Computed values

At the SevenNet-l3i5 (machine-learned potential) level, a V(S)⁰ center in tetragonal Ba₃In₂O₄S₂ (#139) (vs. pure elements, 33 atoms/cell) shows a ΔE_f of 2.24 eV.
According to PBEsol, a neutral Al-on-Ni antisite in Ni3Al (P63/mmc) (24-atom cell, Ni-rich) has a ΔE_f of 0.81 eV.